{"compound": "amorphous SiO2 with 4.1 OH per nm²", "system": "reaction O-H* + Mo(PhEt)2 → O-Mo(PhEt)(PhEt·H)* (Mo(PhEt)2 = bis(ethylbenzene)molybdenum) at a full inhibitor layer of acetic acid (bound by AcOH + OH* → C2H3O2* + H2O; 3.4 per nm²), 1.45 nm² cell", "method": "r2SCAN+rVV10", "remark": "a spectator ligand has slipped on or left its metal; one patch of a glass that a learned potential made; the slab has a lower form", "Bader net atomic charge of the reacting O at the saddle point [e]": -1.48, "Bader net atomic charge of the reacting H at the saddle point [e]": 0.09, "Bader net atomic charge of the reacting Mo at the saddle point [e]": 1.32, "Bader net atomic charge of the reacting C at the saddle point [e]": -0.11}
{"compound": "amorphous Al2O3 with 7.2×10¹⁴ OH/cm²", "system": "reaction OH* + pyrrole → NC4H4* + H2O, 1.11 nm² cell", "method": "r2SCAN+rVV10", "remark": "one patch of a glass that a learned potential made; other bonds change too; the slab has a lower form", "Bader net atomic charge of the reacting O at the saddle point [e]": -1.31, "Bader net atomic charge of the reacting N at the saddle point [e]": -1.40, "Bader net atomic charge of the reacting H at the saddle point [e]": 0.58}
{"compound": "clean InN(0001)-(2×2) with In adatoms", "system": "reaction H2O(g) → OH* + H* (dissociative adsorption; OH goes to the In rest atom and H to the In adatom) at an adatom and the nearest rest atom (bare In and bare In), 1.30 nm² cell", "method": "r2SCAN+rVV10", "Bader net atomic charge on the reacting O atom, transition state [e]": -1.17, "Bader net atomic charge on the reacting H atom, transition state [e]": -0.07}
{"compound": "fluorinated monoclinic ZrO2(-111), with 18.0 F per nm²", "system": "etch step *ZrF5 + HCl(g) → *ZrF5-Cl + H (on 1 O) (HCl splitting its H-Cl bond), 1.33 nm² cell", "method": "r2SCAN+rVV10", "remark": "the surface is metastable, as it has a lower form; charges from the smooth valence density", "partial charge (Bader) on the reacting oxygen at the transition state [e]": -1.34, "partial charge (Bader) on the reacting zirconium at the transition state [e]": 2.74, "partial charge (Bader) on the reacting chlorine at the transition state [e]": -0.54, "partial charge (Bader) on the reacting hydrogen at the transition state [e]": 0.63}
{"compound": "amorphous HfO2 with 6.7×10¹⁴ OH/cm²", "system": "reaction [C5H9O2]* + HfCp(NMe2)3 → NMe2* + [C5H9O2]Hf(C5H5)(NMe2)2* (HfCp(NMe2)3 = (cyclopentadienyl)tris(dimethylamido)hafnium) at a full inhibitor layer of pivalic acid (bound by tBuCOOH + OH* → C5H9O2* + H2O; 3.3 per nm²), less one molecule per cell,, 1.19 nm² cell", "method": "r2SCAN+rVV10", "remark": "an unconfirmed saddle; one patch of a glass that a learned potential made", "Bader net atomic charge of the reacting O at the saddle point [e]": -1.28, "Bader net atomic charge of the reacting N at the saddle point [e]": -1.23}
{"compound": "amorphous Ta2O5 with 4.7×10¹⁴ OH/cm²", "system": "reaction O-H* + Hf(NMe2)4 → O-Hf(NMe2)3* + HNMe2 (Hf(NMe2)4 = tetrakis(dimethylamido)hafnium) at a full inhibitor layer of acetylacetone (enol) (bound by Hacac + OH* → C5H7O2* + H2O; 3.1 per nm²), less one molecule per cell,, 1.27 nm² cell", "method": "r2SCAN+rVV10", "remark": "one patch of a glass that a learned potential made; other bonds change too; the slab has a lower form", "Bader net atomic charge of the reacting O at the saddle point [e]": -1.31, "Bader net atomic charge of the reacting H at the saddle point [e]": 0.58, "Bader net atomic charge of the reacting Hf at the saddle point [e]": 2.58, "Bader net atomic charge of the reacting N at the saddle point [e]": -1.24}
{"compound": "Cu2O(100) with 5.6 bridging OH per 100 Å² (model for the native oxide on copper)", "system": "reaction O-H* + Ru(tmm)(CO)3 → O-Ru(CO)3(tmm·H)* (Ru(tmm)(CO)3 = tricarbonyl(trimethylenemethane)ruthenium) at a full inhibitor layer of ethanol (bound by EtOH + OH* → C2H5O* + H2O; 5.6 per nm²), less one molecule per cell,, 1.43 nm² cell", "method": "r2SCAN+rVV10", "Bader net atomic charge of the reacting O at the saddle point [e]": -1.11, "Bader net atomic charge of the reacting H at the saddle point [e]": 0.45, "Bader net atomic charge of the reacting Ru at the saddle point [e]": 1.02, "Bader net atomic charge of the reacting C at the saddle point [e]": -0.18}
{"compound": "amorphous WO3 with 4.1 × 10¹⁴ OH/cm² (model of W native oxide)", "system": "reaction O-H* + HfCp2Cl2 → O-Hf(C5H5)2Cl* + HCl (HfCp2Cl2 = dichlorobis(cyclopentadienyl)hafnium), 1.46 nm² cell", "method": "r2SCAN+rVV10", "remark": "a structure isn't fully relaxed; one patch of a glass that a learned potential made", "Bader net atomic charge of the reacting O at the saddle point [e]": -1.20, "Bader net atomic charge of the reacting H at the saddle point [e]": 0.50, "Bader net atomic charge of the reacting Hf at the saddle point [e]": 2.30, "Bader net atomic charge of the reacting Cl at the saddle point [e]": -0.57}